Simulation summary

Crystal, Space group, Case, Method, ΔE_OH* (BEEF-vdW) [eV], ΔE_OOH* (BEEF-vdW) [eV], ΔE(*OH) − ΔE(*OOH) from DFT with BEEF-vdW [eV]
ZnNi6O8, "Fm-3m, no. 225", "(111) surface plane, slab: large", "BEEF-vdW, on RPBE's structures", 0.49, 3.21, -2.72